Relaxed structures from a DFT study of these cases:
- an O vacancy with added N near the interface of amorphous ZrO2 on amorphous Al2O3
- an O vacancy near the interface of amorphous ZrO2 on amorphous Al2O3

They can include metastable forms and reference structures, such as a clean host or a free molecule. Learned potentials proposed many of the starting structures, and made any amorphous part.

A periodic cell (Al52NO157Zr40, charge +4, net moment 1 μB), relaxed in r2SCAN:
250
Lattice="11 0 0 0 11 0 0 0 23.5601" pbc="T T T"
O 6.537 2.68 0.005
Al 3.383 7.114 0.038
O 0.655 4.511 0.141
Zr 10.954 6.548 0.18
Zr 1.058 9.463 0.378
Zr 4.574 2.248 0.456
O 9.569 3.071 0.538
O 6.929 7.221 0.511
O 2.275 0.134 0.575
O 3.732 5.396 0.567
Zr 8.093 1.753 0.866
O 9.921 8.216 1.038
Zr 7.927 8.876 1.09
Zr 4.406 9.998 1.089
O 8.506 10.88 1.415
O 1.396 7.585 1.454
O 4.283 7.759 1.472
O 7.381 4.968 1.57
O 0.802 1.916 1.659
O 6.219 9.796 1.833
Zr 5.337 5.776 1.903
O 4.304 1.045 2.015
O 4.953 3.643 2.037
Zr 10.947 3.765 2.139
O 10.143 5.785 2.104
O 0.617 9.876 2.36
O 6.957 1.595 2.665
O 3.218 9.833 2.749
Zr 2.006 0.581 2.77
O 1.613 4.283 2.999
Zr 10.625 8.052 2.974
O 8.443 8.904 3.143
Zr 2.924 7.893 3.3
Zr 8.268 5.293 3.355
O 3.918 6.127 3.425
O 6.631 6.68 3.375
Zr 7.362 10.716 3.492
Zr 5.163 2.356 3.596
O 9.448 3.547 3.558
O 1.191 6.975 3.993
O 9.07 0.658 4.132
O 3.304 1.517 4.147
O 6.876 3.851 4.202
O 9.387 6.903 4.35
O 0.937 0.745 4.473
Zr 2.602 4.938 4.536
O 5.989 9.476 4.492
O 4.345 3.874 4.724
Zr 8.318 2.407 4.939
Zr 7.464 7.884 4.872
O 10.892 8.928 4.916
O 6.482 1.33 5.196
O 3.356 8.33 5.244
Zr 10.377 10.783 5.493
O 1.761 3.348 5.601
O 7.509 5.876 5.626
O 8.392 9.695 5.659
Zr 10.961 7.085 5.879
Zr 2.36 1.364 5.955
Zr 5.778 4.69 5.969
O 1.68 5.895 6.204
Zr 4.766 9.395 6.16
O 9.956 1.798 6.254
O 10.277 5.124 6.262
O 4.162 0.375 6.415
O 4.228 5.89 6.596
O 7.729 3.352 6.68
O 6.477 8.214 6.667
O 1.351 10.75 6.7
O 4.914 3.195 7.194
Zr 0.829 4.08 7.209
Zr 8.488 5.162 7.328
O 9.224 7.436 7.295
Zr 5.834 1.355 7.436
Zr 7.858 9.493 7.59
O 9.986 10.34 7.625
Zr 2.889 6.867 7.71
O 0.758 7.926 7.704
O 7.791 0.622 7.8
O 1.711 2.244 7.891
O 6.511 5.248 8.001
O 3.593 8.772 8.021
O 5.836 10.233 7.98
Zr 9.569 1.461 8.222
O 10.149 3.531 8.333
Zr 0.917 9.938 8.437
O 1.461 5.476 8.606
Zr 5.134 4.213 9.005
O 4.238 1.058 9.101
O 6.308 2.466 9.208
O 9.096 5.643 9.2
Zr 10.08 7.43 9.214
O 4.067 6.046 9.403
O 0.09 0.715 9.523
O 8.519 8.85 9.583
Zr 4.38 10.049 9.553
O 3.214 3.651 9.704
Zr 2.255 1.789 9.841
O 2.313 10.533 9.844
O 9.018 2.153 10.097
O 0.171 8.857 10.113
O 5.836 8.427 10.218
Zr 9.819 4.036 10.323
O 2.338 7.423 10.32
Zr 2.164 5.3 10.502
O 0.9 3.627 10.61
O 5.915 10.844 10.85
Zr 5.547 1.824 10.948
O 10.792 6.072 10.971
Zr 4.375 7.287 11.028
O 5.418 4 11.091
Zr 7.369 9.499 11.145
N 7.602 6.173 11.157
O 7.988 4.884 11.361
Zr 10.19 0.889 11.457
O 3.637 1.63 11.5
O 3.709 9.137 11.505
Zr 1.578 9.023 11.636
O 1.207 1.464 11.847
O 8.282 0.205 11.896
O 6.456 6.31 12.002
O 10.068 2.948 12.214
O 3.325 5.953 12.223
Al 6.587 4.179 12.344
O 10.927 10.111 12.33
Al 0.834 3.196 12.393
O 6.811 2.421 12.545
Al 10.867 6.271 12.736
Al 2.728 1.279 12.981
O 1.145 7.484 13.006
O 7.409 8.65 13.039
O 0.816 4.845 13.149
Al 8.08 1.416 13.397
O 2.106 10.51 13.4
Al 7.482 6.834 13.494
O 2.159 2.912 13.597
O 9.21 6.114 13.556
O 9.833 0.86 13.765
Al 2.729 6.616 13.797
O 4.211 0.73 13.911
O 6.988 4.876 13.968
Al 0.299 10.71 14.047
O 3.412 8.197 14.238
O 6.994 0.416 14.427
Al 3.57 10.012 14.399
O 8.581 2.805 14.513
Al 8.787 4.531 14.512
O 4.568 5.971 14.573
Al 6.992 9.611 14.583
Al 1.522 4.118 14.846
Al 5.491 1.252 14.961
O 5.293 9.458 15.038
O 0.806 1.207 15.112
Al 10.184 2.108 15.088
O 6.813 7.281 15.081
Al 5.63 4.779 15.245
Al 4.866 7.641 15.212
O 2.047 5.812 15.267
O 5.417 3.009 15.372
O 10.649 4.015 15.351
O 10.773 9.708 15.405
O 8.199 9.268 15.823
O 3.01 10.716 15.963
O 8.446 5.298 16.104
O 2.252 3.167 16.208
Al 2.135 1.307 16.254
Al 8.191 7.492 16.278
O 9.961 7.181 16.424
O 9.609 1.261 16.517
Al 9.303 10.471 16.57
Al 10.233 5.324 16.722
Al 0.077 8.546 16.702
O 5.235 0.942 16.754
O 4.34 7.486 16.881
Al 2.269 6.294 17.01
O 5.894 4.896 17.063
Al 5.539 2.665 17.187
Al 4.207 10.521 17.288
O 1.628 7.968 17.353
O 7.279 2.882 17.538
Al 7.664 4.675 17.599
O 0.723 5.565 17.564
O 7.984 0.027 17.838
Al 8.52 1.692 17.805
O 7.314 7.282 17.78
O 10.325 9.751 17.838
O 2.587 1.49 17.941
Al 2.574 3.371 17.975
O 3.19 5.205 18.062
Al 5.576 7.799 18.074
O 5.524 9.591 18.143
O 9.589 4.414 18.166
O 4.424 3.176 18.468
O 2.939 10.11 18.486
Al 4.879 5.036 18.639
Al 2.095 8.673 18.921
Al 6.944 10.259 18.99
O 1.165 3.55 19.094
Al 0.175 5.049 19.249
O 7.589 5.134 19.311
O 9.112 2.092 19.375
O 5.297 6.659 19.368
Al 2.595 0.541 19.546
Al 7.952 6.974 19.539
Al 10.648 10.412 19.464
O 0.784 0.701 19.743
O 9.681 6.896 19.697
Al 8.81 3.87 19.845
O 7.57 8.84 19.775
O 0.641 9.02 19.869
O 1.084 6.272 20.209
O 3.01 7.945 20.207
O 6.633 0.489 20.28
Al 0.9 2.383 20.411
O 5.225 4.466 20.404
O 2.678 2.072 20.481
Al 10.954 7.585 20.635
O 9.372 10.784 20.594
Al 3.892 3.274 20.697
Al 8.225 1.304 20.764
O 10.298 4.213 20.751
O 3.661 10.69 20.83
O 7.825 3.075 21.116
Al 2.63 6.345 21.073
Al 5.656 6.07 21.181
O 7.213 6.938 21.246
O 2.888 4.568 21.415
Al 3.884 8.93 21.424
Al 5.22 0.309 21.488
Al 7.151 8.671 21.485
O 5.008 2.257 21.642
O 5.584 9.395 21.697
Al 6.358 3.425 21.923
O 4.29 6.959 21.958
O 0.373 2.392 22.123
O 0.018 8.088 22.337
Al 9.437 10.604 22.363
O 8.383 0.998 22.52
Al 10.281 3.837 22.583
O 6.284 5.042 22.588
O 8.31 9.276 22.636
O 1.922 6.409 22.759
O 9.329 5.481 22.931
O 3.063 8.905 23.09
O 10.99 10.943 23.082
Al 2.424 4.556 23.185
O 5.054 0.351 23.261
Al 1.21 1.513 23.492
O 2.698 2.775 23.456
Al 7.655 5.713 23.491

A periodic cell (Al52NO157Zr40, charge +5), relaxed in HSE06:
250
Lattice="11 0 0 0 11 0 0 0 23.5601" pbc="T T T"
Al 3.427 7.118 0.034
O 6.542 2.663 0.062
O 0.638 4.521 0.174
Zr 10.922 6.548 0.214
Zr 1.054 9.473 0.376
Zr 4.572 2.243 0.492
O 6.881 7.218 0.484
O 2.259 0.142 0.584
O 9.573 3.048 0.561
O 3.759 5.407 0.588
Zr 8.101 1.737 0.881
O 9.823 8.144 1.071
Zr 7.879 8.849 1.084
Zr 4.379 10.01 1.11
O 8.455 10.867 1.437
O 1.288 7.632 1.498
O 4.252 7.761 1.506
O 7.351 4.995 1.564
O 0.807 1.927 1.681
O 6.186 9.779 1.833
Zr 5.333 5.778 1.933
O 4.304 1.033 2.036
O 4.938 3.635 2.068
O 10.105 5.728 2.108
Zr 10.928 3.768 2.161
O 0.548 9.926 2.33
O 6.955 1.606 2.695
O 3.153 9.822 2.738
Zr 1.974 0.579 2.779
O 1.592 4.309 3.009
Zr 10.619 8.123 2.971
O 8.419 8.927 3.144
Zr 8.275 5.316 3.329
Zr 2.924 7.892 3.324
O 3.912 6.123 3.445
O 6.648 6.705 3.362
Zr 7.368 10.719 3.445
Zr 5.152 2.352 3.616
O 9.427 3.559 3.575
O 1.175 7.039 4.002
O 9.024 0.672 4.168
O 3.285 1.508 4.15
O 6.875 3.887 4.201
O 9.394 6.93 4.344
O 0.919 0.742 4.476
Zr 2.621 4.906 4.526
O 6.01 9.533 4.503
O 4.347 3.853 4.757
Zr 8.294 2.438 4.944
Zr 7.469 7.911 4.857
O 10.879 8.96 4.924
O 3.392 8.35 5.241
O 6.432 1.436 5.265
Zr 10.351 10.806 5.5
O 1.745 3.339 5.587
O 7.506 5.922 5.62
O 8.411 9.684 5.685
Zr 2.344 1.365 5.946
Zr 10.979 7.105 5.851
Zr 5.809 4.688 5.963
O 1.699 5.897 6.165
Zr 4.787 9.425 6.154
O 9.931 1.801 6.265
O 10.298 5.172 6.313
O 4.143 0.394 6.444
O 4.256 5.903 6.563
O 7.773 3.439 6.662
O 6.488 8.251 6.652
O 1.306 10.787 6.706
O 4.96 3.258 7.246
Zr 0.852 4.094 7.185
Zr 8.486 5.248 7.315
O 9.227 7.438 7.321
Zr 5.827 1.39 7.436
Zr 2.936 6.855 7.644
Zr 7.856 9.514 7.584
O 9.957 10.358 7.644
O 0.753 7.925 7.699
O 7.775 0.649 7.802
O 1.777 2.284 7.888
O 6.524 5.303 7.972
O 3.645 8.742 8.015
O 5.839 10.258 7.958
Zr 9.559 1.465 8.22
O 10.223 3.515 8.346
Zr 0.89 9.955 8.424
O 1.558 5.443 8.574
Zr 5.221 4.264 9.032
O 4.291 1.093 9.11
O 6.334 2.52 9.222
O 9.086 5.646 9.24
Zr 10.103 7.434 9.193
O 4.077 6.061 9.396
O 0.09 0.724 9.508
Zr 4.39 10.074 9.5
O 8.487 8.794 9.604
O 2.335 10.594 9.714
Zr 2.283 1.789 9.815
O 3.343 3.635 9.764
O 9.049 2.155 10.096
O 0.16 8.873 10.104
O 5.768 8.47 10.239
Zr 9.914 4.008 10.288
O 2.3 7.413 10.327
Zr 2.237 5.263 10.456
O 0.993 3.605 10.59
O 5.941 10.872 10.806
Zr 5.496 1.813 10.89
N 7.333 5.653 10.867
O 10.818 6.029 10.955
Zr 4.245 7.378 10.982
Zr 7.35 9.496 11.137
O 5.551 4.03 11.206
Zr 10.22 0.892 11.438
O 8.049 4.73 11.43
O 3.617 9.218 11.447
O 3.626 1.604 11.493
O 6.979 6.515 11.678
Zr 1.531 9.017 11.658
O 1.226 1.433 11.823
O 8.336 0.139 11.88
O 10.14 2.95 12.161
O 3.374 5.98 12.19
O 10.935 10.111 12.339
Al 0.895 3.168 12.379
Al 6.685 3.899 12.49
O 6.766 2.195 12.573
Al 10.934 6.225 12.71
Al 2.736 1.235 12.977
O 1.161 7.469 12.985
O 7.419 8.603 13.018
O 0.889 4.817 13.14
Al 8.104 1.288 13.396
O 2.096 10.5 13.427
O 9.29 6.081 13.539
Al 7.601 6.807 13.513
O 2.167 2.856 13.615
O 9.856 0.857 13.745
Al 2.763 6.591 13.792
O 4.222 0.691 13.896
O 6.994 4.949 13.879
Al 0.304 10.702 14.066
O 3.395 8.19 14.226
O 7.023 0.344 14.449
O 8.583 2.813 14.396
Al 3.57 10.001 14.418
Al 8.896 4.518 14.517
O 4.585 5.99 14.535
Al 6.997 9.54 14.591
Al 1.538 4.093 14.848
Al 5.518 1.23 14.914
O 5.296 9.417 14.991
O 0.781 1.194 15.148
Al 10.174 2.094 15.069
O 6.868 7.276 15.064
Al 5.652 4.814 15.217
Al 4.852 7.645 15.204
O 5.483 3.024 15.27
O 10.636 4.009 15.329
O 2.068 5.789 15.262
O 10.757 9.699 15.409
O 8.2 9.259 15.845
O 3.01 10.72 15.972
O 8.459 5.276 16.082
O 2.237 3.147 16.219
Al 2.128 1.304 16.262
Al 8.194 7.504 16.305
O 9.953 7.186 16.447
O 9.539 1.264 16.477
Al 9.285 10.473 16.583
O 5.239 0.968 16.696
Al 10.222 5.341 16.747
Al 0.069 8.558 16.719
O 4.351 7.471 16.866
O 5.907 4.915 17.013
Al 2.258 6.294 17.008
Al 5.562 2.692 17.096
Al 4.163 10.612 17.336
O 1.617 7.968 17.367
O 7.288 2.898 17.486
Al 7.656 4.683 17.59
O 0.715 5.57 17.567
Al 8.486 1.686 17.798
O 7.304 7.277 17.784
O 10.336 9.785 17.842
O 7.973 0.02 17.859
O 2.642 1.461 17.941
Al 2.616 3.361 17.978
O 3.17 5.214 18.055
Al 5.563 7.821 18.071
O 5.489 9.625 18.137
O 9.583 4.436 18.18
O 4.451 3.202 18.332
O 2.909 10.11 18.519
Al 4.857 5.029 18.606
Al 2.065 8.671 18.945
Al 6.913 10.267 19.005
O 1.182 3.544 19.079
Al 0.19 5.033 19.254
O 7.56 5.112 19.311
O 5.297 6.66 19.346
O 9.071 2.092 19.364
Al 7.912 6.965 19.549
Al 10.643 10.43 19.479
Al 2.582 0.553 19.57
O 9.635 6.905 19.737
O 0.777 0.726 19.76
Al 8.8 3.866 19.848
O 7.513 8.835 19.779
O 0.605 9.018 19.887
O 1.048 6.269 20.247
O 2.968 7.952 20.245
O 6.612 0.494 20.305
Al 0.892 2.416 20.427
O 5.106 4.479 20.365
O 2.684 2.104 20.471
O 9.359 10.787 20.604
O 10.314 4.158 20.748
Al 10.914 7.585 20.663
Al 8.216 1.296 20.769
Al 3.839 3.314 20.838
O 3.641 10.709 20.854
O 7.83 3.066 21.134
Al 5.625 6.047 21.148
Al 2.588 6.359 21.125
O 7.176 6.931 21.252
Al 3.859 8.946 21.435
Al 5.205 0.303 21.513
O 2.815 4.588 21.494
Al 7.113 8.662 21.491
O 4.994 2.286 21.71
O 5.556 9.401 21.706
Al 6.391 3.379 21.989
O 4.275 6.949 21.953
O 0.391 2.394 22.151
O 10.995 8.081 22.372
Al 9.416 10.592 22.37
O 8.375 0.996 22.536
O 6.276 5.016 22.548
Al 10.281 3.829 22.605
O 8.27 9.277 22.647
O 1.916 6.441 22.835
O 9.314 5.463 22.935
O 3.07 8.913 23.114
O 10.966 10.921 23.095
O 5.026 0.352 23.281
Al 2.409 4.579 23.258
Al 1.215 1.532 23.52
O 2.711 2.794 23.496
Al 7.628 5.718 23.465

A periodic cell (Al52NO157Zr40, charge +4, net moment 1 μB), relaxed in HSE06:
250
Lattice="11 0 0 0 11 0 0 0 23.5601" pbc="T T T"
O 6.556 2.662 0.034
Al 3.447 7.117 0.036
O 0.666 4.525 0.171
Zr 10.954 6.556 0.218
Zr 1.081 9.478 0.379
Zr 4.595 2.236 0.481
O 6.918 7.229 0.473
O 2.285 0.145 0.572
O 9.594 3.058 0.559
O 3.784 5.405 0.581
Zr 8.117 1.746 0.87
O 9.861 8.163 1.067
Zr 7.909 8.86 1.09
Zr 4.409 10.003 1.107
O 8.486 10.877 1.422
O 1.327 7.634 1.488
O 4.285 7.759 1.5
O 7.382 4.999 1.568
O 0.834 1.934 1.674
O 6.214 9.788 1.834
Zr 5.36 5.765 1.932
O 4.316 1.027 2.024
O 4.965 3.629 2.055
O 10.143 5.748 2.113
Zr 10.96 3.776 2.163
O 0.576 9.938 2.319
O 6.966 1.604 2.662
O 3.177 9.816 2.728
Zr 2.011 0.584 2.768
O 1.621 4.315 3.006
Zr 10.646 8.132 2.979
O 8.445 8.942 3.132
Zr 8.309 5.34 3.338
Zr 2.969 7.89 3.332
O 3.945 6.113 3.433
O 6.676 6.714 3.357
Zr 7.398 10.733 3.458
Zr 5.18 2.334 3.61
O 9.464 3.581 3.578
O 1.21 7.076 4.004
O 9.055 0.712 4.143
O 3.322 1.493 4.147
O 6.921 3.915 4.201
O 9.415 6.958 4.35
O 0.954 0.754 4.456
Zr 2.677 4.878 4.529
O 6.035 9.545 4.504
O 4.393 3.83 4.747
Zr 8.323 2.46 4.945
Zr 7.493 7.935 4.853
O 10.903 8.988 4.904
O 6.458 1.441 5.219
O 3.453 8.349 5.238
Zr 10.38 10.835 5.474
O 1.774 3.319 5.579
O 7.533 5.963 5.645
O 8.447 9.706 5.636
Zr 2.366 1.363 5.948
Zr 0.067 7.135 5.867
Zr 5.831 4.71 5.966
O 1.726 5.845 6.118
O 9.982 1.858 6.241
Zr 4.826 9.425 6.182
O 10.316 5.216 6.311
O 4.168 0.389 6.441
O 4.272 5.907 6.473
O 7.794 3.454 6.663
O 6.546 8.295 6.665
O 1.304 10.828 6.71
O 4.961 3.26 7.229
Zr 0.852 4.09 7.165
Zr 8.525 5.231 7.311
Zr 5.817 1.401 7.44
O 1.112 8.031 7.409
O 9.341 7.489 7.523
Zr 2.946 6.878 7.591
Zr 7.877 9.621 7.568
O 9.965 10.414 7.585
O 7.797 0.736 7.692
O 1.764 2.285 7.889
O 6.517 5.299 7.97
O 3.791 8.702 8.034
O 5.872 10.303 7.999
Zr 9.588 1.512 8.203
O 10.235 3.538 8.358
Zr 0.84 9.871 8.364
O 1.581 5.44 8.526
Zr 5.211 4.268 9.03
O 4.234 1.067 9.119
O 6.29 2.475 9.224
O 8.969 5.537 9.24
O 4.062 6.05 9.371
O 0.054 0.716 9.516
Zr 9.677 7.426 9.522
Zr 4.375 10.064 9.525
O 8.416 9.141 9.567
O 2.279 10.522 9.678
Zr 2.246 1.753 9.804
O 3.315 3.61 9.762
O 0.121 8.739 10.003
O 9.005 2.171 10.08
Zr 9.842 4.033 10.326
O 2.269 7.381 10.322
O 5.767 8.411 10.335
Zr 2.208 5.235 10.407
O 0.944 3.612 10.596
Zr 5.472 1.829 10.921
O 5.871 10.865 10.87
O 10.732 6.007 11.008
Zr 4.205 7.337 10.977
O 5.562 4.084 11.122
O 8.201 7.215 11.088
Zr 7.295 9.481 11.214
Zr 10.163 0.887 11.421
O 3.569 9.193 11.43
O 3.591 1.599 11.498
O 8.072 5.002 11.545
Zr 1.492 8.983 11.588
N 7.61 6.266 11.726
O 1.18 1.424 11.822
O 8.28 0.167 11.919
O 10.09 2.934 12.175
O 3.35 5.951 12.195
O 10.892 10.082 12.288
Al 0.852 3.163 12.377
Al 6.739 4.041 12.364
O 6.786 2.313 12.539
Al 10.899 6.222 12.767
Al 2.687 1.227 12.973
O 1.157 7.463 12.979
O 7.262 8.617 13.138
O 0.837 4.799 13.171
Al 8.068 1.338 13.397
O 2.053 10.482 13.415
O 2.132 2.849 13.608
Al 7.571 6.823 13.6
O 9.31 6.12 13.704
O 9.825 0.843 13.752
Al 2.765 6.587 13.793
O 4.185 0.679 13.896
O 6.967 4.944 13.906
Al 0.265 10.683 14.038
O 3.446 8.189 14.201
O 6.966 0.385 14.447
O 8.573 2.808 14.44
Al 3.518 9.999 14.416
Al 8.861 4.518 14.551
O 4.549 5.973 14.58
Al 6.928 9.595 14.662
Al 1.507 4.092 14.845
Al 5.46 1.242 14.932
O 0.763 1.178 15.138
Al 10.162 2.083 15.075
Al 5.637 4.792 15.229
O 6.804 7.241 15.159
Al 4.849 7.629 15.247
O 5.24 9.465 15.18
O 5.438 3.009 15.326
O 2.036 5.8 15.263
O 10.62 3.996 15.366
O 10.73 9.681 15.399
O 8.167 9.258 15.868
O 2.971 10.708 15.97
O 8.432 5.26 16.126
O 2.222 3.151 16.208
Al 2.101 1.294 16.265
Al 8.174 7.5 16.343
O 9.536 1.256 16.49
O 9.929 7.181 16.491
Al 9.282 10.468 16.584
O 5.209 0.934 16.715
Al 0.056 8.547 16.72
Al 10.204 5.321 16.766
O 4.32 7.479 16.907
O 5.886 4.9 17.044
Al 2.233 6.279 17.014
Al 5.53 2.653 17.141
Al 4.239 10.456 17.228
O 1.612 7.964 17.358
O 7.257 2.875 17.537
Al 7.633 4.665 17.621
O 0.697 5.564 17.588
Al 8.488 1.681 17.812
O 7.306 7.256 17.83
O 10.338 9.783 17.84
O 7.974 0.014 17.866
O 2.532 1.489 17.947
Al 2.563 3.356 17.979
O 3.155 5.197 18.055
Al 5.566 7.773 18.097
O 9.574 4.408 18.196
O 5.541 9.565 18.155
O 4.411 3.174 18.375
O 2.973 10.101 18.475
Al 4.837 5.002 18.618
Al 2.101 8.677 18.922
Al 6.944 10.238 19.021
O 1.161 3.553 19.118
Al 0.165 5.046 19.287
O 7.574 5.113 19.337
O 9.101 2.075 19.372
O 5.268 6.623 19.367
Al 2.613 0.54 19.53
Al 10.658 10.416 19.479
Al 7.96 6.953 19.569
O 9.686 6.871 19.737
O 0.805 0.688 19.78
O 7.585 8.828 19.802
Al 8.806 3.85 19.856
O 0.632 9.005 19.862
O 2.989 7.952 20.233
O 6.634 0.475 20.306
O 1.079 6.26 20.258
Al 0.921 2.377 20.427
O 5.16 4.442 20.38
O 2.701 2.078 20.466
O 9.382 10.777 20.609
Al 10.958 7.583 20.663
Al 8.232 1.284 20.77
Al 3.859 3.289 20.807
O 10.286 4.19 20.775
O 3.664 10.693 20.833
O 7.817 3.043 21.112
Al 2.623 6.355 21.119
Al 5.649 6.035 21.151
O 7.195 6.926 21.249
Al 3.881 8.939 21.428
Al 5.22 0.295 21.503
O 2.86 4.581 21.479
Al 7.143 8.656 21.503
O 5.002 2.263 21.699
O 5.581 9.389 21.692
O 4.298 6.945 21.949
Al 6.382 3.386 21.958
O 0.411 2.403 22.144
O 0.027 8.088 22.366
Al 9.443 10.595 22.376
O 8.405 0.999 22.532
Al 10.302 3.841 22.609
O 6.303 5.017 22.555
O 8.299 9.28 22.65
O 1.945 6.434 22.825
O 9.34 5.48 22.951
O 3.097 8.909 23.108
O 10.996 10.93 23.089
Al 2.438 4.576 23.245
O 5.051 0.339 23.273
Al 1.233 1.532 23.513
O 2.735 2.792 23.486
Al 7.654 5.719 23.474
